Calculated properties

## Hf$_{2}$Sn$_{3}$S$_{10}$ (space group #164), shear strain of +1.8% between the [11-20] and [0001] directions
MACE-MPA-0+D3(BJ) (machine-learned potential) results
wavenumber of the lowest-lying optical phonon at the Brillouin zone centre (negative if imaginary): 14.54 1/cm

## rhombohedral antimony telluride (space group #166), shear strain of +1.2% between the [11-20] and [0001] directions
DFT (LDA) results
wavenumber of the lowest-lying optical phonon at the Brillouin zone centre (negative if imaginary): 53.35 1/cm

## K$_{5}$NCl$_{2}$ (space group #166)
DFT-PBEsol results
wavenumber of the lowest-lying optical phonon at the Brillouin zone centre (negative if imaginary): 59.51 1/cm

## Ga3NSb2 (space group I-4m2)
HSEsol results
wavenumber of the lowest-lying optical phonon at the Brillouin zone centre (negative if imaginary): 39.72 1/cm

## In$_{2}$SnS$_{5}$ (space group #1)
PET-MAD-S 1.6 (machine-learned potential) results
wavenumber of the lowest-lying optical phonon at the Brillouin zone centre (negative if imaginary): 43.17 1/cm

## ScInS$_{3}$ (space group #11), uniaxially strained by -0.75% along [010]
PET-OMat-S+D3(BJ) (machine-learned potential) results
wavenumber of the lowest-lying optical phonon at the Brillouin zone centre (negative if imaginary): 30.80 1/cm

## magnesium indium selenide (MgIn$_{2}$Se$_{4}$) (space group #111)
DFT-PBEsol results
wavenumber of the lowest-lying optical phonon at the Brillouin zone centre (negative if imaginary): 52.04 1/cm

## galena (lead sulfide), shear strain of +1.5% between the [110] and [001] directions
r2SCAN+rVV10 results
wavenumber of the lowest-lying optical phonon at the Brillouin zone centre (negative if imaginary): 55.08 1/cm

## CsSiTe$_{3}$ (space group #2)
DFT-PBEsol results
wavenumber of the lowest-lying optical phonon at the Brillouin zone centre (negative if imaginary): 37.49 1/cm

## MgZrIrIn (space group F-43m)
DFT-PBEsol results
wavenumber of the lowest-lying optical phonon at the Brillouin zone centre (negative if imaginary): 129.7 1/cm
birefringence n$_{∥}$ − n$_{⊥}$ relative to the optic axis: 0.000

## CaY$_{2}$InO (space group #123)
DFT-PBEsol results
wavenumber of the lowest-lying optical phonon at the Brillouin zone centre (negative if imaginary): 114.1 1/cm
phonon contribution to the basal-plane electrical resistivity at 300 K: 22.76 μΩ·cm
c-axis electron-phonon resistivity at 300 K: 34.51 μΩ·cm
electron-phonon coupling parameter: 0.195
electronic mean free path ℓ at 300 K: 10.06 nm

## 1T-palladium diselenide, shear strain of +2.25% between the [0001] and [1-100] directions
HISS results
wavenumber of the lowest-lying optical phonon at the Brillouin zone centre (negative if imaginary): 159.9 1/cm

## As2O3 (space group Pnma)
r2SCAN+D3(BJ) results
wavenumber of the lowest-lying optical phonon at the Brillouin zone centre (negative if imaginary): -134.8 1/cm

## MnCoP4 (space group P2/m)
SevenNet-l3i5 (machine-learned potential) results
wavenumber of the lowest-lying optical phonon at the Brillouin zone centre (negative if imaginary): 108.2 1/cm

## ScRhS (space group #216)
DFT (LDA) results
wavenumber of the lowest-lying optical phonon at the Brillouin zone centre (negative if imaginary): 203.9 1/cm

## K2AcLaS4 (space group P2/m)
MACE-MPA-0 (machine-learned potential) results
wavenumber of the lowest-lying optical phonon at the Brillouin zone centre (negative if imaginary): 60.19 1/cm

## ZrCu$_{2}$Ni$_{2}$Ga (space group #44), biaxially strained by +1% in the (001) plane
DFT-HSE06 results
wavenumber of the lowest-lying optical phonon at the Brillouin zone centre (negative if imaginary): 45.76 1/cm

## Pd3Zn (space group Pm-3m), +0.75% biaxial strain in the (001) plane
WC results
wavenumber of the lowest-lying optical phonon at the Brillouin zone centre (negative if imaginary): 129.3 1/cm

## SnPtS2TeSe (space group C2/m), -1.2% uniaxial strain along [010]
rVV10 results
wavenumber of the lowest-lying optical phonon at the Brillouin zone centre (negative if imaginary): 60.56 1/cm

## MgCeSn (space group I4/mmm), +1% biaxial strain in the (100) plane
PET-OMat-S (machine-learned potential) results
wavenumber of the lowest-lying optical phonon at the Brillouin zone centre (negative if imaginary): 50.94 1/cm

## Li$_{2}$TaBiO$_{6}$ (space group #146)
DFT-r2SCAN results
wavenumber of the lowest-lying optical phonon at the Brillouin zone centre (negative if imaginary): 162.7 1/cm
mean electronic dielectric constant ε$_{∞}$: 5.293
n$_{∞}$ (orientational average): 2.301
birefringence n$_{∥}$ − n$_{⊥}$ relative to the optic axis: 0.082

## TiOs2Ge (space group Fm-3m)
MACE-MPA-0 (machine-learned potential) results
wavenumber of the lowest-lying optical phonon at the Brillouin zone centre (negative if imaginary): 171.1 1/cm

## BeMgZn$_{2}$S$_{4}$ (space group #111), biaxially strained by -1% in the (100) plane
DFT-r2SCAN results
wavenumber of the lowest-lying optical phonon at the Brillouin zone centre (negative if imaginary): 94.35 1/cm
mean electronic dielectric constant ε$_{∞}$: 4.891
n$_{∞}$ (orientational average): 2.212

## In$_{2}$PSb (space group #160)
DFT (LDA) results
wavenumber of the lowest-lying optical phonon at the Brillouin zone centre (negative if imaginary): 28.94 1/cm